Simulation summary

Within LDA, Ag2ZnF5 (space group Cmcm) is found to have an average DOS within approximately ±0.4 eV of the Fermi level of 0.527 states/eV per atom.

Within PBEsol, a neutral S vacancy (site 2 of 2) in Zr2S3 (space group C2/m, no. 12) (30-atom cell) is found to have an average DOS within approximately ±0.4 eV of the Fermi level of 0.406 states/eV per atom.

Within r2SCAN, Ga incorporated on the Pt sublattice (next to 6 Te) in Pt2Te3 (space group R-3m, no. 166) (25% Ga) is found to have an average DOS within approximately ±0.4 eV of the Fermi level of 0.426 states/eV per atom.

Si substituting for Ge in CaCoMnGe2 (space group I-4m2) (1 in 10) was studied in PBEsol, where its average DOS within approximately ±0.4 eV of the Fermi level equals 0.611 states/eV per atom, its spin polarisation near the Fermi level equals -24.41 %, its net spin magnetisation per cell equals 11.83 Bohr magnetons and its maximum atom-resolved spin moment equals 2.415 Bohr magnetons.

Within LDA, a neutral As-on-Sb antisite defect (site 2 of 5) in In6AsSb5 (space group P4mm, no. 99) (24-atom cell) is found to have an average DOS within approximately ±0.4 eV of the Fermi level of 0.429 states/eV per atom.

ordered In1.5Ga2.5C3 (space group Pm, no. 6) was studied in OFR2, where its average DOS within approximately ±0.4 eV of the Fermi level equals 0.084 states/eV per atom.

Ge incorporated on the Al sublattice in AgAl4 (space group C2/m, no. 12) (1 in 24) was studied in MS0, where its average DOS within approximately ±0.4 eV of the Fermi level equals 0.361 states/eV per atom.

Within LAK, Zr incorporated on the Al sublattice (site 1 of 2) in D022 vanadium trialuminide (1 in 27) (remark: doubtful: the average over energy may be far from the value at the Fermi level itself, and can even change the other way) is found to have an average DOS within approximately ±0.4 eV of the Fermi level of 0.276 states/eV per atom.

Within HSEsol, Ni4Au3In2 (space group C2/m, no. 12) is found to have an average DOS within approximately ±0.4 eV of the Fermi level of 0.321 states/eV per atom.

Within LDA, Sc3MoN4 (space group P2/c) is found to have an average DOS within approximately ±0.4 eV of the Fermi level of 0.202 states/eV per atom.

Lu substituting for Sc (14-fold site) in Sc3Rh4Zn (space group R-3m) (1 in 12) was studied in TASK (remark: doubtful: the k-mesh, or the interpolation on it, may be too coarse), where its average DOS within approximately ±0.4 eV of the Fermi level equals 0.277 states/eV per atom.

Ni incorporated on the Pt sublattice in Pt6Ga8Ge (space group R-3, no. 148) (1 in 12) was studied in r2SCAN, where its average DOS within approximately ±0.4 eV of the Fermi level equals 0.216 states/eV per atom.

Within r2SCAN, β-niobium hemicarbide (space group P-31m, no. 162) is found to have an average DOS within approximately ±0.4 eV of the Fermi level of 0.455 states/eV per atom.

Within r2SCAN+SOC, a neutral Pt-on-Au antisite defect (next to 8 Au and 4 Pt) in PtAu3 (space group Pmmm, no. 47) (32-atom cell) is found to have an average DOS within approximately ±0.4 eV of the Fermi level of 0.449 states/eV per atom.

A neutral Pd-on-In antisite defect in PdAu2In (space group I-4m2, no. 119) (32-atom cell) was studied in HSE12s, where its average DOS within approximately ±0.4 eV of the Fermi level equals 0.280 states/eV per atom.

Nb incorporated on the Hf sublattice in HfIrCu4 (space group F-43m, no. 216) (1 in 4) was studied in BEEF-vdW, where its average DOS within approximately ±0.4 eV of the Fermi level equals 0.570 states/eV per atom.

Within PBEsol, a neutral P self-interstitial in YNi2GeP (space group I4mm, no. 107) (25-atom cell) is found to have an average DOS within approximately ±0.4 eV of the Fermi level of 0.413 states/eV per atom.

Si incorporated on the As sublattice in Th3P4-type Np3As4 (1 in 16) was studied in MS-PBEl, where its average DOS within approximately ±0.4 eV of the Fermi level equals 1.321 states/eV per atom, its spin polarisation near the Fermi level equals 75.72 %, its net spin magnetisation per cell equals 36.25 Bohr magnetons and its maximum atom-resolved spin moment equals 3.157 Bohr magnetons.

A neutral Cu vacancy in LaCuZnGa2 (space group I-4m2) (25-atom cell) was studied in r2SCAN+SOC, where its average DOS within approximately ±0.4 eV of the Fermi level equals 0.421 states/eV per atom.

Within HSE06, LaNiAl (space group P2_1/c, no. 14) is found to have an average DOS within approximately ±0.4 eV of the Fermi level of 0.393 states/eV per atom.

A neutral Sc vacancy in ScHfGa6 (space group P4/mmm, no. 123) (32-atom cell) was studied in r2SCAN, where its average DOS within approximately ±0.4 eV of the Fermi level equals 0.330 states/eV per atom.

Within r2SCAN+SOC, Sn incorporated on the Zr sublattice (site 1 of 2) in Zr2Ti3NbN6 (space group P3m1, no. 156) (1 in 8) is found to have an average DOS within approximately ±0.4 eV of the Fermi level of 0.382 states/eV per atom.

Within LAK, indium monoantimonide (space group Cmcm, no. 63) is found to have an average DOS within approximately ±0.4 eV of the Fermi level of 0.364 states/eV per atom.

Mn incorporated on the Ti sublattice (next to 8 Rh and 4 Ti) in Ti3Rh2Au (space group P4/mmm, no. 123) (1 in 12) was studied in HSE06, where its average DOS within approximately ±0.4 eV of the Fermi level equals 0.440 states/eV per atom, its spin polarisation near the Fermi level equals 22.82 %, its net spin magnetisation per cell equals 14.15 Bohr magnetons and its maximum atom-resolved spin moment equals 4.305 Bohr magnetons.

Zr incorporated on the Hf sublattice in HfNb5C3N3 (space group P3m1, no. 156) (1 in 4) was studied in r2SCAN, where its average DOS within approximately ±0.4 eV of the Fermi level equals 0.311 states/eV per atom.

Within HSE06, Pd incorporated on the Cu sublattice (site 4 of 6) in Cu15In4 (space group P4/mmm, no. 123) (6.67% Pd) is found to have an average DOS within approximately ±0.4 eV of the Fermi level of 0.244 states/eV per atom.

Within r2SCAN, a neutral Ni-on-Pd antisite defect in VPdNi6 (space group P4/mmm, no. 123) (32-atom cell) (remark: doubtful) is found to have an average DOS within approximately ±0.4 eV of the Fermi level of 1.056 states/eV per atom, a spin polarisation near the Fermi level of -47.53 %, a net spin magnetisation per cell of 5.867 Bohr magnetons and a maximum atom-resolved spin moment of 0.777 Bohr magnetons.

Within mTASK, W substituting for Mo in Mo2Cr3Fe (space group R-3m) (1 in 8) is found to have an average DOS within approximately ±0.4 eV of the Fermi level of 1.174 states/eV per atom.

Within r2SCAN, Br substituting for O (4-fold site) in PbO2 (space group Pnma) (1 in 16) is found to have an average DOS within approximately ±0.4 eV of the Fermi level of 0.082 states/eV per atom.

Within TPSS, Ni incorporated on the Rh sublattice in TaRhCo2 (space group P4/mmm, no. 123) (25% Ni) (remark: doubtful: the average over energy may be far from the value at the Fermi level itself, and can even change the other way) is found to have an average DOS within approximately ±0.4 eV of the Fermi level of 0.889 states/eV per atom.

Within vdW-DF-cx, Mg incorporated on the In sublattice (next to 9 In) in CoIn8 (space group P31m, no. 157) (1 in 24) is found to have an average DOS within approximately ±0.4 eV of the Fermi level of 0.552 states/eV per atom.

Within r2SCAN, a neutral Sc-on-Ga antisite defect in Sc3RhGa2 (space group P4/mmm, no. 123) (24-atom cell) is found to have an average DOS within approximately ±0.4 eV of the Fermi level of 0.695 states/eV per atom.